With PBE0@PBE, we obtain for a sheet of AlCl3 (space group C2/m) (2 layers) an ionization energy of 9.2 eV.
With PBE, we obtain for a substitutional Bi impurity at the Mg site (Bi_Mg) in Al2HfMgO6 (space group No. 44) (1 in 4) a total magnetization of the cell of 1 μB and a maximum local spin moment of 0.215 μB.
With PBEsol, we obtain for Bi3Na(0001) surface (space group No. 194) (5.6 Å film) a ⟨dNN⟩ of 3.332 Å, a separation of the film's two opposite outermost atomic planes of 3.450 Å and a minimum atomic pair distance r_min of 3.273 Å.
Calculations on Ge2HfSi2Ti (space group No. 22) with r²SCAN yield a lattice parameter a of 5.014 Å, a lattice parameter b of 8.620 Å, a unit-cell parameter c of 8.824 Å, a density ρ of 7.450 g cm⁻³, a ⟨dNN⟩ of 2.623 Å and an average distance between Hf and its 10 nearest neighbours of 2.794 Å.
Calculations on a substitutional Pb impurity at the Al site (Pb_Al) in AlGaO3 (space group No. 2) (1 in 6) with PBE yield a total magnetization of the cell of 0.926 μB and a maximum local spin moment of 0.236 μB.
Calculations on a (110) film of ScAu2In (about 7 Å thick, with Ag for the outermost Au) with AM05 yield a work function Φ of 3.9 eV.
Calculations on a sheet of Se4SnZr (space group No. 12) (2 layers) with PBE+D3(BJ) yield a near-Fermi-level density of states (DOS, window half-width ≈ 0.2 eV) of 0.227 states/eV per atom.
Calculations on CaCdZn(010) surface (space group No. 46) (4.0 Å film) with PBE yield a ⟨dNN⟩ of 2.815 Å, a separation of the film's two opposite outermost atomic planes of 2.744 Å and a minimum atomic pair distance r_min of 2.650 Å.
Calculations on a substitutional O impurity at the N site (O_N) (site 2 of 3) in N5Sc4Y (space group No. 166) (1 in 15) with SevenNet-0 (machine-learned potential) yield a substitution energy E_sub of -3.1 eV.
Calculations on MoTa(100) surface (space group No. 65) (6.4 Å film) with PBE (remark: doubtful: it includes the strain energy of another functional's geometry) yield a surface formation energy of 3.3 J m-2.
With PBE, we obtain for S6Sn2V (space group No. 12) a near-Fermi-level density of states (DOS, window half-width ≈ 0.2 eV) of 0.419 states/eV per atom, a spin polarization ratio near the Fermi energy of 83.88 % and a maximum local spin moment of 1.070 μB.
With PBE, we obtain for NbSiC2 (space group R3m) a near-Fermi-level density of states (DOS, window half-width ≈ 0.2 eV) of 0.470 states/eV per atom and an avg. Fermi velocity vF of 3.277 10⁵ m/s.
Calculations on Al9Nb2Ta (space group No. 71) with MACE-MPA-0 (machine-learned potential) yield a B0 of 161 GPa.
Calculations on PdSb2(001) surface (space group No. 15) (6.0 Å film) with MACE-MPA-0 (machine-learned potential) yield a surface formation energy of 0.5 J m-2.
Calculations on Sb substituting for Ge (site 2 of 6) in Sn2Ge3Si3 (space group P1) (1 in 12) with PBEsol yield a lattice parameter a of 4.121 Å, a lattice parameter b of 7.163 Å, a unit-cell parameter c of 13.64 Å, a doped-site bond distance d_avg, averaged over the 4 nearest neighbours of 2.722 Å and a ΔV_atom/V_atom of 1.698 %.
With r²SCAN, we obtain for AsAu2Na4Sb (space group No. 38) (remark: doubtful: it includes the strain energy of another functional's geometry) a ΔEf of -0.6 eV per atom.
Calculations on orthorhombic AgCl2Cs(001) surface (11.6 Å film) with RPBE+D3(BJ) yield an electron affinity of 2.5 eV.
Calculations on a neutral missing O atom (v_O) (site 5 of 8) in GeO16Si3Sn4 (space group No. 44) (24-atom cell) with HSE06+D3(BJ) yield a calculated maximum bandgap in the neighbourhood of the Fermi energy of 3.614 eV and a calculated HOMO-LUMO gap of 3.614 eV.
Calculations on C2CrMo3N2(11-20) surface (space group No. 187) (7.1 Å film) with r²SCAN (remark: doubtful) yield a near-Fermi-level density of states (DOS, window half-width ≈ 0.2 eV) of 0.551 states/eV per atom.
Calculations on a neutral missing W atom (v_W) in N2TaW (space group No. 44) (32-atom cell) with PBE yield an average outward breathing displacement of the defect's nearest neighbours of 0.080 Å and a largest displacement magnitude among host-lattice atoms of 0.117 Å.
With PBEsol, we obtain for AsGeMgP(11-20) surface (space group No. 160) (8.0 Å film) a ⟨dNN⟩ of 2.387 Å, a separation of the film's two opposite outermost atomic planes of 7.327 Å and a minimum atomic pair distance r_min of 2.316 Å.
Calculations on a substitutional P impurity at the Te site (P_Te) in InTe (space group No. 139) (under +1% of biaxial strain in the (001) plane, 25% P) with PBE yield a near-Fermi-level density of states (DOS, window half-width ≈ 0.4 eV) of 0.367 states/eV per atom.
Calculations on N2NbTi(11-20) surface (space group No. 156) (9.6 Å film) with r²SCAN yield a work function Φ of 3.5 eV.
Calculations on a (11-20) film of AlSb (about 11 Å thick, with P for the outermost Sb) with LAK yield a calculated smallest valence-to-conduction band gap at the same k-point of 1.860 eV.
Calculations on 2H-CSi(10-10) surface (8.0 Å film, hydrogen-capped) with PBEsol+D3 yield an electron affinity of 2.1 eV.
Calculations on a sheet of VSnS2Se2 (space group Pm) (2 layers) with LDA (remark: doubtful) yield a work function Φ of 5.8 eV.
With LDA, we obtain for Ge2HfSi6Ti2Zr (space group No. 5) (remark: doubtful: it includes the strain energy of another functional's geometry) a ΔEf of -0.6 eV per atom.
Calculations on O2Ti (space group No. 180) with GW (G₀W₀@PBE) yield a calculated bandgap energy of 5.6 eV. When O2Ti (phase not stated) is measured, the band gap is 3.05 eV (above 800 K).
Calculations on a neutral Pt-on-Li antisite in LiPtF6 (space group R-3) (32-atom cell, from the pure elements) with PBEsol yield a formation energy E_f of 4.2 eV.
Calculations on HfSSi(100) surface (space group No. 129) (8.8 Å film) with RPBE yield a work function Φ of 4.4 eV.
With r2SCAN+D4, we obtain for neutral Gd on the Li site (Gd_Li) in GdLiSe2 (space group No. 166) (28-atom cell, from the pure elements) (remark: doubtful: it includes the strain energy of another functional's geometry) a formation energy E_f of -0.4 eV.
Calculations on Cl6FeSc (space group No. 146) with HSEsol yield a maximum local spin moment of 4.088 μB.